Simulation summary

crystal & case & theory & remark & result \\
\hline
the reaction SiH3N(CH3)2* → SiH2N(CH3)2* + H* on Ni/Si-terminated NiSi(111) precovered with 8.6 CO per nm² & 1.16 nm² cell & rev-vdW-DF2 & this method missed its lab check on clean surfaces' barriers; the surface itself rearranges; the barrier may be too high, as the path starts above the reactants' lowest state; the layer rearranges into a higher form than its reference, and a lower one may exist & transition-state energy relative to the adsorbed reactant 0.90 eV \\
CH$_{3}$CH(CH$_{3}$)OH* → CH$_{3}$CH(CH$_{3}$)O* + H* step on ruthenium(0001) carrying 3.1 preadsorbed N,N'-dimethylacetamidinate (Me-amd) ligands per nm² & 1.59 nm² cell, Me-amd: N,N'-dimethylacetamidinate & optB88-vdW//rev-vdW-DF2 & the same calculation in rev-vdW-DF2 missed its lab check on clean surfaces' barriers & transition-state energy relative to the adsorbed reactant 0.79 eV; transition-state energy relative to the gas-phase reactant 0.26 eV \\
reaction Ni(Cp)* → Ni* + (Cp)* on Al-terminated NiAl(100) & - & RPBE//rev-vdW-DF2 & a much lower path may exist; the saddle is mainly another motion than the bond's breaking & transition-state energy relative to the adsorbed reactant 1.13 eV \\
TaN(10-11) surface reaction CH$_{3}$O* → HCHO* + H* (ε phase, N-terminated slab) & - & rev-vdW-DF2 & this method missed its lab check & transition-state energy relative to the adsorbed reactant 1.19 eV \\
reaction Rh(acac)(cod)* → Rh(cyclo[CH2CH2CHCHCH2CHCHCH])(acac)* + H* on Rh(111) precovered with 15.9 Zn per nm² & 1.57 nm² cell, acac: acetylacetonate, cod: 1,5-cyclooctadiene & r2SCAN+rVV10//rev-vdW-DF2 & the same calculation in rev-vdW-DF2 missed its lab check on clean surfaces' barriers; the slab's lower magnetic state isn't used & transition-state energy relative to the adsorbed reactant 1.48 eV; transition-state energy relative to the gas-phase reactant 0.44 eV \\
reaction Cu(Cp)* → Cu* + (Cp)* on Cu(111) & - & optB88-vdW//rev-vdW-DF2 & the same calculation in rev-vdW-DF2 missed its lab check & transition-state energy relative to the adsorbed reactant 0.52 eV \\
reaction Co(Me-amd)2* → Co(CH3NC(CH2)NCH3)(Me-amd)* + H* on Si-terminated CoSi2(111) precovered with 6.1 Co per nm² & 1.49 nm² cell, Me-amd: N,N'-dimethylacetamidinate & rev-vdW-DF2 & this method missed its lab check on clean surfaces' barriers; the program warned about an electronic state & transition-state energy relative to the adsorbed reactant 0.63 eV; transition-state energy relative to the gas-phase reactant -3.53 eV \\
surface reaction CCCHCHCHCO_ads → CHCHCHCC_ads + CO_ads over Ir(100) & - & rev-vdW-DF2 & this method missed its lab check & transition-state energy relative to the adsorbed reactant 0.41 eV \\
reaction AlI* → Al* + I* on Al-terminated Al3Ta(110) precovered with 17.2 Al per nm² & 1.4 nm² cell & RPBE//rev-vdW-DF2 & the surface itself rearranges & transition-state energy relative to the adsorbed reactant 0.61 eV; reverse activation energy relative to the separately adsorbed products 0.31 eV; transition-state energy relative to the gas-phase reactant -0.85 eV \\
Al(CH$_{3}$)$_{3}$* → Al(CH$_{3}$)$_{2}$* + CH$_{3}$* over Mo(110) precovered with acetylacetonate at 2.3 nm⁻² & 1.75 nm² cell, acac: acetylacetonate & RPBE//rev-vdW-DF2 & the layer has a lower arrangement that the search missed; the reactant is unbound in this method, so this means little & transition-state energy relative to the adsorbed reactant 0.38 eV \\
reaction Ti(cyclo[CCHCHCHCHCH])* → Ti* + cyclo[CCHCHCHCHCH]* on Si/Ti-terminated C54-TiSi2(131) (axes a < b < c) & - & r2SCAN+rVV10//rev-vdW-DF2 & the same calculation in rev-vdW-DF2 missed its lab check & transition-state energy relative to the adsorbed reactant 1.79 eV \\
the reaction CoCl2* → CoCl* + Cl* on Co/Si-terminated CoSi(100) precovered with 15.4 H per nm² & 1.17 nm² cell & r2SCAN+rVV10//rev-vdW-DF2 & the same calculation in rev-vdW-DF2 missed its lab check on clean surfaces' barriers; the barrier may be too high, as the path starts above the reactants' lowest state; the energy of spin polarization is rev-vdW-DF2's; the slab's lower magnetic state isn't used; may be off by tenths of an eV, from the treatment of spin & transition-state energy relative to the adsorbed reactant 1.14 eV \\
the reaction Al(CH3)2Cl* → Al(CH3)2* + Cl* on Al-terminated Al3Ti(110) precovered with 3.6 N(CH3)2 per nm² & 1.4 nm² cell & RPBE//rev-vdW-DF2 & an adsorbed state may be short-lived; the layer rearranges into a higher form than its reference, and a lower one may exist; the reactant is unbound in this method, so this means little & transition-state energy relative to the adsorbed reactant 0.91 eV \\
MoSi2(110) surface step SiClCH3(a) → SiCH3(a) + Cl(a) (tetragonal phase, Mo/Si-terminated) & - & optB88-vdW//rev-vdW-DF2 & the same calculation in rev-vdW-DF2 missed its lab check & transition-state energy relative to the adsorbed reactant 0.01 eV \\
decomposition of surface-bound RuH$_{2}$(PF$_{3}$)$_{4}$ to surface-bound RuH(PF$_{3}$)$_{4}$ and H on Al-terminated RuAl(100) bearing an H precoverage of 13.6 per nm² & 1.61 nm² cell & r2SCAN+rVV10//rev-vdW-DF2 & the same calculation in rev-vdW-DF2 missed its lab check on clean surfaces' barriers; an adsorbed state may be short-lived; it may split as it lands; only an estimate, as no saddle converged & transition-state energy relative to the adsorbed reactant 0.32 eV \\
reaction Al(C2H5)(acac)* → Al(C2H5)* + acac* on Al/Cu-terminated θ-CuAl2(101) & acac: acetylacetonate & r2SCAN+rVV10//rev-vdW-DF2 & the same calculation in rev-vdW-DF2 missed its lab check & transition-state energy relative to the adsorbed reactant 1.30 eV \\
the reaction RhCl3* → RhCl2* + Cl* on Al/Rh-terminated RhAl(110) precovered with 11.9 H per nm² & 1.01 nm² cell & rev-vdW-DF2 & this method missed its lab check on clean surfaces' barriers; it may split as it lands & transition-state energy relative to the adsorbed reactant 0.57 eV \\
CH$_{3}$NC(CH$_{3}$)NCH$_{2}$(ads) → CH$_{3}$NC(CH$_{3}$)N(ads) + CH$_{2}$(ads) on ScSi(010) (Sc/Si termination, cell axes c < a < b) & - & RPBE//rev-vdW-DF2 & - & transition-state energy relative to the adsorbed reactant 1.29 eV; transition-state energy relative to the gas-phase reactant -0.90 eV \\
H transfer to the surface (SiH$_{2}$Cl$_{2}$* → SiHCl$_{2}$* + H*) on the Si-terminated Mo$_{3}$Si(110) slab with a preadsorbed I layer of 5.9 atoms nm⁻² & 1.35 nm² cell & rev-vdW-DF2 & this method missed its lab check on clean surfaces' barriers; an adsorbed state may be short-lived & transition-state energy relative to the adsorbed reactant 1.04 eV; reverse activation energy relative to the separately adsorbed products 0.15 eV \\
Al(C$_{2}$H$_{5}$)$_{3}$* → Al(C$_{2}$H$_{5}$)$_{2}$* + C$_{2}$H$_{5}$* over Al$_{3}$Sc(111) terminated by Al and Sc, I precoverage 5.2 nm⁻² & 1.16 nm² cell & optB88-vdW//rev-vdW-DF2 & the same calculation in rev-vdW-DF2 missed its lab check on clean surfaces' barriers; the saddle has no imaginary mode on a rigid slab & transition-state energy relative to the adsorbed reactant 0.46 eV \\
Al(CH$_{3}$)ClF* → Al(CH$_{3}$)Cl* + F* on the Al-terminated D0₂₃ ZrAl$_{3}$(110) surface & - & optB88-vdW//rev-vdW-DF2 & the same calculation in rev-vdW-DF2 missed its lab check & transition-state energy relative to the adsorbed reactant 0.50 eV; transition-state energy relative to the gas-phase reactant -1.50 eV \\
the reaction SiHCl3* → SiHCl2* + Cl* on Si-terminated NbSi2(10-12) precovered with 6.5 Br per nm² & 1.53 nm² cell & r2SCAN+rVV10//rev-vdW-DF2 & the same calculation in rev-vdW-DF2 missed its lab check on clean surfaces' barriers; the surface itself rearranges; the layer rearranges into a higher form than its reference, and a lower one may exist & transition-state energy relative to the adsorbed reactant 3.01 eV; reverse activation energy relative to the separately adsorbed products 2.13 eV; transition-state energy relative to the gas-phase reactant 2.64 eV \\
SiH$_{3}$CH$_{3}$(ads) → SiH$_{2}$CH$_{3}$(ads) + H(ads) on Si-terminated NiSi$_{2}$(111), CH$_{2}$CHCH$_{2}$-precovered at 5.2 nm⁻² & 1.15 nm² cell & optB88-vdW//rev-vdW-DF2 & the same calculation in rev-vdW-DF2 missed its lab check on clean surfaces' barriers; the surface itself rearranges; the layer has a lower arrangement that the search missed; the search may have missed a lower arrangement of the layer & transition-state energy relative to the adsorbed reactant 1.59 eV; reverse activation energy relative to the separately adsorbed products 1.89 eV \\
decomposition of surface-bound NH$_{2}$N to surface-bound NHN and hydrogen adatom on Pt(111) & - & r2SCAN+rVV10//rev-vdW-DF2 & the same calculation in rev-vdW-DF2 missed its lab check & transition-state energy relative to the adsorbed reactant 1.02 eV \\